First-principles data

2×1-reconstructed Si$_{0.5}$Ge$_{0.5}$(100) surface, one H per dimer atom, after 3.3 H per square nanometre are replaced by I, 1.23 nm² supercell / r2SCAN+rVV10 (remark: from a provisional projection; one random arrangement of the alloy) / mean ICOHP of the intact back bonds to Ge, Si before the modification (surface Ge bonded to 1 I of the added atoms) -5.16 eV / mean ICOHP of the intact back bonds to Ge, Si after the modification (surface Ge bonded to 1 I of the added atoms) -5.10 eV